Computed values

With HSE06@PBE, we obtain for AlBAs2 (space group P-4m2, tetragonal) (P = 2 GPa) a calculated smallest direct gap of 1.363 eV.